Formula & Symmetry & System & Theory & ρλ along the c-axis [10⁻¹⁶ Ω m²] \\
\hline
SrZnGa₄ & P6/mmm & - & r2SCAN & 20.79 \\
SrCu₂In₂ & I4/mmm & - & PBEsol & 15.34 \\
CaLu₂AlO & P4/mmm & fixed CaY₂AlO cell & PBEsol & 21.81 \\
AuAg2Sn & P3m1 & - & r2SCAN & 12.48 \\